Calculations on the aqueous reaction of [VO₂(C₃H₄O₄)(H₂O)₃]⁺ with C₃H₄O₄ to form [VO(C₃H₃O₄)(C₃H₄O₄)(OH)]⁺ and 3 H₂O (ligand, in any protonation state: malonate) with ωB97M-V/C-PCM//B3LYP-D4 with no outer waters (remark: not checked against measurements, and ωB97M-V/SMD's mean absolute error on binding constants is 9.3 log units) yield a log K at 25 °C of -1.3. Calculations on the aqueous equilibrium [Hf(C2H3O2)(OH)(H2O)4]²⁺ + C2H4O2 ⇌ [Hf(C2H3O2)2(H2O)4]²⁺ + H2O (ligand, in any protonation state: acetate) with PBE0-D3(BJ)/SMD//B3LYP-D4 with 12 explicit outer waters (remark: not checked against measurements, and ωB97M-V/SMD's mean absolute error on binding constants is 2.5 log units) yield a log K at 25 °C of 3.8. Calculations on RuO(OH)₄ + C₆H₈O₇ = RuO₂(C₆H₆O₇)(H₂O) + 2 H₂O (aqueous) (ligand, in any protonation state: citrate) with PBE0-D3(BJ)/SMD//B3LYP-D4 with no outer waters (remark: not checked against measurements, and ωB97M-V/SMD's mean absolute error on binding constants is 9.3 log units) yield a log K at 25 °C of 2.6. Calculations on the formation of [Hf(H₂PO₄)₂(H₂O)₆]²⁺ from [Hf(HPO₄)(H₂O)₆]²⁺ and H₃PO₄ in water (ligand, in any protonation state: phosphate) with PBE0-D3(BJ)/SMD//B3LYP-D4 with 12 explicit outer waters (remark: not checked against measurements, and ωB97M-V/SMD's mean absolute error on binding constants is 2.5 log units) yield a log K at 25 °C of -0.8.